Simulation summary

At the DFT (r2SCAN) level, Fe5Pt2Ni (space group Pbam) shows a cell length a of 5.243 Å, a lattice parameter b of 10.59 Å and a unit-cell parameter c of 3.703 Å.
According to hybrid DFT (HSE06), the IrNiSn4 (101) surface (space group P4/mmm, #123) (7.2 Å film) has a theoretical energy gap of 0.00 eV.
According to HISS, YNp3Sb4 (space group Pm-3m, #221) has a magnetic moment per atom of 1.49 μB per atom.
According to hybrid DFT (HSE06), an oxygen atom occupying a carbon lattice site in Zr3AlC2 MAX phase (space group P6_3/mmc, #194) (1 in 12) has an energy of substitution of -3.36 eV.
At the WC level, LaCuO3 (space group Pbcm) shows a theoretical lowest direct band-gap energy E_dir of 0.935 eV.
At the DFT (r2SCAN) level, ordered BaSr0.5Ca0.5Bi (space group P-4m2, #115) shows a D(E) averaged from about 0.4 eV below to about 0.4 eV above E_F of 1.079 states/eV per atom, a modulus of rigidity (Hill average) of 13.36 GPa, a Hill Young's modulus E_H of 34.04 GPa, an energy of mixing ΔE_mix (reference states: BaCaBi and BaSrBi, both in space group P4/nmm) of 7.271 meV atom⁻¹, a ν (Hill average) of 0.274 and a longitudinal acoustic velocity (polycrystalline average) of 2.793 km/s.
At the DFT-PBEsol level, a neutral missing oxygen atom (next to 2 Ir and 1 Mo) in MoIr3O8 (space group R-3, #148) (24-atom cell, from the pure elements) shows a formation energy E_f of 4.08 eV.
According to DFT (r2SCAN), Ba3SrBi2S (space group Immm) has a m_e* of 0.28 m₀.
At the HSE06+D3(BJ) level, MoVTe4 (space group Cm, #8) shows a theoretical energy gap of 0.00 eV.
According to PET-OMat-S (machine-learned potential), the Hf2Mo2C3 (001) surface (space group C2/m, #12) (15.6 Å film) has a specific surface energy of 1.94 J/m².
At the DFT-PBEsol level, a vanadium atom occupying a copper lattice site (site 1 of 3) in Cu2C3S3 (space group P-1, #2) (1 in 8) shows a D(E) averaged from about 0.4 eV below to about 0.4 eV above E_F of 0.219 states/eV per atom, a near-E_F spin polarization of 20.00 %, a total spin magnetic moment of the cell of 1.748 μB and a largest single-site spin moment (m_max) of 1.581 μB.
According to DFT (r2SCAN), the (10-10) face of TlNO2 (thallous nitrite) (space group P3_121, #152) (15.9 Å film) has an IP of 5.51 eV.
At the DFT-PBEsol level, ordered Ba0.5Sr0.5LaCo2O5 (space group I4/mmm, #139) (remark: doubtful) shows a formation energy of -2.07 eV/atom.
According to DFT (LDA), Ag substituting for Zn in wurtzite ZnSe (space group P63mc) (1 in 18) (remark: doubtful) has a total spin magnetic moment of the cell of 0.000 μB and a largest single-site spin moment (m_max) of 0.000 μB.
At the DFT (r2SCAN) level, PtNi2Sn4 (space group R-3m, #166) shows a cell length a of 4.159 Å and a unit-cell parameter c of 26.79 Å.
According to DFT-PBEsol, a neutral Al-on-Pd antisite in HfFePdAl (space group I-4m2) (32-atom cell) has a D(E) averaged from about 0.4 eV below to about 0.4 eV above E_F of 0.541 states/eV per atom, a near-E_F spin polarization of -0.58 %, a total spin magnetic moment of the cell of 0.178 μB and a largest single-site spin moment (m_max) of 1.268 μB.
At the DFT-PBEsol level, Mg8Bi (space group I4/mmm, #139) shows a formation energy of -0.05 eV/atom.
At the HSE06+D3 level, a nanosheet of CaS2O6 (space group R3, #146) (2 layers) shows an average nearest-neighbor distance ⟨d_NN⟩ of 1.545 Å, a thickness between the outermost atoms of 8.645 Å and an average layer-to-layer distance of 5.826 Å.
According to DFT (r2SCAN), the CaHgSn (10-10) surface (space group P6_3mc, #186) (16.6 Å film) has a specific surface energy of 0.97 J/m².
According to DFT-PBEsol, SnSeTe (space group Pnma, #62) has a cell volume per atom of 31.3 Å3/atom.
According to HSE12s, KAuSe (space group Cmcm, #63) has a theoretical lowest direct band-gap energy E_dir of 2.991 eV.
According to r2SCAN+SOC, a copper atom occupying a rhodium lattice site (next to 4 Ir and 8 Rh) in IrRh6Zn (space group P4/mmm, #123) (1 in 24) has a D(E) averaged from about 0.4 eV below to about 0.4 eV above E_F of 0.960 states/eV per atom.
At the SCAN0 level, a neutral missing lead atom in HgPb2Br4 (space group C2/m, #12) (35-atom cell) shows a theoretical largest energy gap near the Fermi level of 3.216 eV and a theoretical gap between the highest occupied and lowest unoccupied levels of 3.216 eV.
According to hybrid DFT (HSE06), ZrTiTa3Si4 (space group P21) has a cell volume per atom of 16.0 Å3/atom.